Simulation summary

1. Al5P3Se3 (Pmm2): r²SCAN+rVV10 total magnetic moment per atom 0.00 μB/atom
2. Ga3Fe13 (Amm2): r2SCAN total magnetic moment per atom 2.11 μB/atom
3. ThPtSe2 (P3m1): rev-vdW-DF2 total magnetic moment per atom 0.00 μB/atom
4. Nb2Ru3Pt3 (Pmmm): r2SCAN total magnetic moment per atom 0.00 μB/atom
5. InCsH4 (I41/amd): r2SCAN total magnetic moment per atom 0.00 μB/atom
6. CsNaB10O14(OH)4 (Pc): r2SCAN total magnetic moment per atom 0.00 μB/atom
7. CrSe2 (P-3m1): r²SCAN+rVV10 total magnetic moment per atom 0.77 μB/atom
8. Gd3Te4 (I4/mmm): r²SCAN+rVV10 total magnetic moment per atom 0.00 μB/atom
9. CaVSiO5 (P21/c): HSE06 total magnetic moment per atom 0.00 μB/atom
10. In3Ca (Pm-3m): r2SCAN total magnetic moment per atom 0.00 μB/atom
11. Bi13O20 (I23): HSE06 (remark: the magnetic order is undecided) total magnetic moment per atom 0.03 μB/atom
12. PbRb2S2 (P21/c): r²SCANh total magnetic moment per atom 0.00 μB/atom